DFT results

RPBE run on Ti adatom on the Si-terminated TiSi(110) surface (FeB structure), outermost atoms shifted to the lowest-energy configuration found without enlarging the as-cut cell (remark: the same calculation in r2SCAN missed its lab check on pure metals' adatoms; its lowest form is Ti on Si's site plus Si adatom; a lower path may exist; uses lower magnetic states in which it wasn't relaxed; this form of the face wouldn't be stable in equilibrium) finished: migration energy barrier transverse to [001] = 1.96 eV, activation energy Q for diffusion transverse to [001], formation plus migration, at exact stoichiometry and 300 °C = 2.95 eV, hopping barrier across [001] measured from the deepest metastable state on the hop path = 1.68 eV